formula & space group & method & remark & minimum optical phonon frequency ω_min at the Γ point (imaginary modes negative) [1/cm] \\
\hline
KLaBaF6 & P3, no. 143 & PET-MAD-S 1.6 (machine-learned potential) & doubtful & 33.75 \\